{"formula": "bare Cu(111) vs. a-SiO₂ (4.1 OH/nm²)", "case": "initial uptake of HfCl4 after the inhibitor 2,2,6,6-tetramethyl-3,5-heptanedione (enol) (100 Pa; a layer with a one-molecule gap in each cell wherever it stays), precursor pressure of 10 Pa", "xc": "transition-state theory on r²SCAN+rVV10 (no better than guessing on published processes)", "remark": "this method missed its lab check on sticking probabilities; first steps on ideal surfaces, not a film's selectivity; one patch of a glass that a learned potential made; the limits are for a further step that takes 1 s or no time; the slab has a lower form; this approach missed its lab check on selectivity; uptake on Cu(111) is rough; uptake on SiO2 may be too low", "lower bound on the orders of magnitude by which uptake is faster on Cu(111) than on SiO₂ at 250 °C": -2.7, "lower bound on the orders of magnitude by which uptake is faster on Cu(111) than on SiO₂ at 350 °C": -4.8, "upper limit of log10(R_Cu(111)/R_SiO₂) for uptake at 250 °C": 0.0, "upper limit of log10(R_Cu(111)/R_SiO₂) for uptake at 350 °C": 0.0}
{"formula": "amorphous InGaZnO4 with 6.9 OH per nm²", "case": "tetrakis(dimethylamido)hafnium adsorbed on a full inhibitor layer of (dimethylamino)trimethylsilane (bound by SiMe3(NMe2) + H* → SiC3H9* + C2H7N; 3.4 per nm²), 1.16 nm² cell, gas at 10 Pa", "xc": "transition-state theory on rev-vdW-DF2//r²SCAN+rVV10", "remark": "not checked against measurements; one patch of a glass that a learned potential made; the slab has a lower form; with estimated vibrations", "base-10 logarithm of the equilibrium fractional coverage of the intact adsorbate at 250 °C, without reactions": -10.7}